Calculated properties

Q: What does HSE06 give for Pb on Sn's site in Zn2SnO4 [P4122] (remark: this charge state isn't settled)?
A: The distance from the Pb atom to its nearest neighbour, O (charge 0) is 2.10 Å and the displacement of the Pb atom from the lattice site (charge 0) is 0.04 Å.

Task: estimate the HSE06 result for Pb_Ga in ZnInGaO4 [No. 160].
Answer: distance from the Pb atom to its nearest neighbour, O (charge +1) 2.06 Å, displacement of the Pb atom from the lattice site (charge +1) 0.03 Å, distance from the Pb atom to its nearest neighbour, O (charge 0) 2.15 Å, displacement of the Pb atom from the lattice site (charge 0) 0.06 Å, distance from the Pb atom to its nearest neighbour, O (charge -1) 2.25 Å and displacement of the Pb atom from the lattice site (charge -1) 0.13 Å

Q: What does DD-RSH-CAM give for Pb_Sn in rutile SnO2 (remark: this charge state isn't settled)?
A: The distance from the Pb atom to its nearest neighbour, O (charge +2) is 2.02 Å, the displacement of the Pb atom from the lattice site (charge +2) is 0.37 Å, the distance from the Pb atom to its nearest neighbour, O (charge +1) is 2.05 Å, the displacement of the Pb atom from the lattice site (charge +1) is 0.17 Å, the distance from the Pb atom to its nearest neighbour, O (charge 0) is 2.12 Å and the displacement of the Pb atom from the lattice site (charge 0) is 0.00 Å.

Q: What does DD-RSH-CAM give for Pb on Hf's site in HfZrO4 [P-1] (an ordered alloy) (remark: this charge state isn't settled)?
A: The distance from the Pb atom to its nearest neighbour, O (charge +2) is 2.07 Å, the displacement of the Pb atom from the lattice site (charge +2) is 0.15 Å, the distance from the Pb atom to its nearest neighbour, O (charge 0) is 2.09 Å, the displacement of the Pb atom from the lattice site (charge 0) is 0.04 Å, the distance from the Pb atom to its nearest neighbour, O (charge -2) is 2.24 Å and the displacement of the Pb atom from the lattice site (charge -2) is 0.13 Å.